DFT results

formula; space group; system; theory; energy of formation [eV]
TiGe2O6; Pmn21; neutral oxygen vacancy defect, at the O-rich extreme; r2SCAN meta-GGA; 4.82
TaNb38O40; P1; neutral O vacancy, O-rich; r2SCAN meta-GGA; 1.22
Ba3Ge4Se; I4/mcm; neutral selenium vacancy defect, at the Se-rich extreme; r2SCAN meta-GGA; 4.52
Ba3Si4Te; Pnma; neutral tellurium vacancy defect, at the Te-rich extreme; r2SCAN meta-GGA; 4.10
Mn2Si2O5(TeO3); Cm; neutral oxygen vacancy defect, at the O-rich extreme; r2SCAN+U; 3.54
BiRu2O6; P-31m; neutral oxygen vacancy defect, at the O-rich extreme; r2SCAN meta-GGA; 3.04
AgMgInSe3; Cm; neutral silver vacancy defect, at the Ag-rich extreme; r2SCAN+rVV10; 0.70
TiB4O2N4; P-1; neutral nitrogen vacancy defect, at the N-rich extreme; r2SCAN meta-GGA; 6.77